First-principles data

- hafnon (hafnium silicate), Si–H complex (Si(Hf)–H(i)), charge -1, C1 symmetry, local vibrational mode: the 2nd highest of 4, a bend or wag of H across its bond to Si, in a phonon gap: r2SCAN (remark: its lab check passed, but had no case like this) ²⁸Si→³⁰Si isotope shift of the harmonic frequency for the defect's Si atom -0.6 cm^-1, harmonic isotopic shift on replacing ¹⁶O with ¹⁸O at a site 1.67 Å from the defect's Si -6.0 cm^-1
- bare molybdenum(110), reaction Hf(OtBu)4 → C16H35HfO4* + H* (by C-H scission; Hf(OtBu)4 = tetrakis(tert-butoxo)hafnium), A = 1.54 nm², P = 10 Pa: transition-state theory on optB88-vdW//r2SCAN+rVV10 (remark: r2SCAN+rVV10 missed its lab check on sticking probabilities; with estimated vibrations) lg(r_net / s⁻¹) per site, competing pathways excluded, T = 150 °C 4.0, lg(r_net / s⁻¹) per site, competing pathways excluded, T = 250 °C 4.0, lg(r_net / s⁻¹) per site, competing pathways excluded, T = 350 °C 4.0, lg(r_net / s⁻¹) per site, competing pathways excluded, T = 450 °C 4.0
- the reaction dmpd* + O* → CH3C(CH)CHC(CH2)CH3* + OH* on Ru(0001), dmpd: 2,4-dimethylpentadienyl: RPBE//rev-vdW-DF2 (remark: not checked against measurements) ΔEr (each adsorbed species calculated separately) 0.24 eV
- regular In-O bond near the a-Al2O3/a-In3GaZn2O8 interface, 1.7 Å into the amorphous In3GaZn2O8 from interface 1, total charge 0, reaction: among the atoms of In-O + HF, a step that breaks In-O, Zn-O, O-Al and O-H and forms Ga-F, In-O, In-O and O-H: r2SCAN+rVV10 (remark: one path at one site in one model; not checked against measurements) ΔE_rxn -0.90 eV
- magnesium-doped ZrO2, antipolar orthorhombic phase (Pbca), 3.12% of cation sites doped, 1.56% of oxygen sites vacant as compensation, +1% biaxial strain relative to the polar phase's (111) plane, lowest-energy orientation for this phase, one Zr31MgO63 SQS cell: PBEsol (remark: not checked against measurements) smallest pseudocubic lattice constant 5.054 angstrom, intermediate-length cell edge in the pseudocubic setting 5.097 angstrom, largest pseudocubic lattice parameter 5.273 angstrom
- antipolar orthorhombic (Pbca) ZrO2 with Ce on 6.25% of the cation sites, clamped to the polar phase's (111) plane at 0% biaxial strain, in its own lowest orientation, one quasi-random Zr30Ce2O64 cell: r2SCAN (remark: not checked against measurements) smallest pseudocubic lattice constant 5.086 angstrom, intermediate-length cell edge in the pseudocubic setting 5.123 angstrom, largest pseudocubic lattice parameter 5.291 angstrom
- CH3C(CH2)CH3 adsorbed on Al-terminated RuAl(100) precovered with 1.9 tmm per nm², 1.07 nm² cell, tmm: trimethylenemethane: r2SCAN+rVV10//rev-vdW-DF2 (remark: the same calculation in rev-vdW-DF2 missed its lab check on clean surfaces) adsorption energy, with more negative values meaning stronger binding -0.60 eV, change in adsorbate binding energy from the clean surface (positive = weakened, negative = strengthened) 0.06 eV
- 1T-hafnium disulfide in P-3m1, no. 164, interstitial Li atom: r2SCAN+rVV10 Bader charge of the Li atom in charge state +1 0.90 e
- bare TiN(100), reaction [C5H7O2]* + Mo(PhEt)2 → [C5H7O2]Mo(PhEt)* + PhEt (Mo(PhEt)2 = bis(ethylbenzene)molybdenum) at a full inhibitor layer of acetylacetone (enol) (bound by Hacac → C5H7O2* + ½ H2; 3.4 per nm²), 1.78 nm² cell: rev-vdW-DF2//r2SCAN+rVV10 (remark: not checked against measurements; the separated products may be too high) energy of the separated products relative to the separated reactants 1.60 eV
- cubic AlAs (aluminum arsenide) in F-43m, no. 216, extrinsic Frank partial, b = 1/3⟨111⟩, line direction ⟨110⟩, stacking fault on (111), lowest-energy core structure found, dislocation dipole array with core separation 19 Å: r2SCAN (remark: not checked against measurements; the cell has little or no gap, so it may not be converged; a split core, whose energy depends on the cell) E_core (rc = b, mean of Al and As cores) 0.822 eV/Å, total energy per unit length of dislocation line, E_core + Eel + ESF, Al/As core average 1.039 eV/Å
- gaseous WBr5, at 10 Pa with 100 Pa N2 as the bath gas: unimolecular rate theory on ωB97M-V//PBE0-D3(BJ) (remark: this method missed its lab check on main-group rates; spin-orbit coupling is treated only roughly) log10 of an upper bound on the summed rates of all one-step unimolecular decomposition channels in s⁻¹ at 100 °C -7.3, log10 of an upper bound on the summed rates of all one-step unimolecular decomposition channels in s⁻¹ at 200 °C -2.6, log10 of an upper bound on the summed rates of all one-step unimolecular decomposition channels in s⁻¹ at 300 °C 0.2, log10 of an upper bound on the summed rates of all one-step unimolecular decomposition channels in s⁻¹ at 400 °C 1.9, temperature giving an upper bound of 0.01 s⁻¹ on the total first-order rate constant for one-step unimolecular decomposition 215 °C
- amorphous InGaZnO4, In atom (bonded to 5 O; 3.18 Å from the defect) at an O vacancy holding two H (charge +2; as one H on metal and a hydroxyl; the missing O was bonded to 3 In and 1 Ga; nearest metals In at 2.1 Å, In at 2.2 Å, Ga at 2.3 Å, In at 2.4 Å and Ga at 3.4 Å): r2SCAN (remark: such values missed their lab check, which had only other elements; a learned potential made the glass) ¹¹⁵In quadrupolar coupling constant C_Q 190 MHz, EFG asymmetry parameter η 0.76